First-principles data

Crystal	Symmetry	Case	Functional	Remark	²⁹Si isotropic hyperfine coupling constant [MHz]	²⁹Si dipolar hyperfine coupling T (A∥ = a_iso + 2T) [MHz]
diamond cubic Si	Fd-3m	S on Si's site next to interstitial Cl, charge 0, spin 1/2, about Cs symmetry, nucleus: Si with 4 Si at 2.35 to 2.36 Å, 5.61 Å from the atom with the most spin, mean of 2 alike	DD-PBE0 on HSE06 geometries	the isotropic part lacks core polarization	-35.5	-1.75
4H-SiC	P63mc	Fe on Si's site, 4H polytype, charge +2, spin 1, on the hexagonal site of Si, about C3v symmetry, nucleus: Si with 4 C at 1.87 to 1.92 Å, 3.11 Å from the atom with the most spin, mean of 9 alike	PBEsol on HSE06 geometries	may be spin-contaminated; the isotropic part lacks core polarization	-9.00	-1.59
β-Si3N4	P63/m	Mg on Si's site next to interstitial H, charge 0, spin 1/2, about Cs symmetry, nucleus: Si with 4 N at 1.74 Å, 3.3 Å from the atom with the most spin, mean of 2 alike	r2SCAN on HSE06 geometries	the isotropic part lacks core polarization	4.53	-0.47
α-quartz silicon dioxide	-	nitrogen–carbon defect pair (N_O–C_O), charge 0, spin 1/2, about C1 symmetry, nucleus: Si with 4 O at 1.61 Å, 4.4 Å from the atom with the most spin	HSE06	the isotropic part lacks core polarization	-7.57	-0.63